tetragonal LaAgZnGa2 in I-4m2 / GGA-PBEsol / frequency of the lowest Γ-point optical mode (negative values denote imaginary frequencies) 55.03 cm-1 / ρ_ph(300 K) in the ab plane 16.54 μΩ·cm / phonon-limited resistivity along the c axis at room temperature 12.33 μΩ·cm / electron-phonon coupling constant λ 0.358 / 300 K electron mean free path 10.02 nm
monoclinic strontium orthogermanate (Sr2GeO4) in P21/c / RS-DDH / computed VBM–CBM gap 6.8 eV